First-principles data

According to GFN1-xTB (tight binding), Ti5NbC3N3 (P3m1) (-2% uniaxial strain along [1-100]) has a V/N of 8.9 Å³ per atom.
At the EAM (force field) level, tetragonal Fe₆CoPd₅ (#123) shows a bulk modulus K of 168 GPa.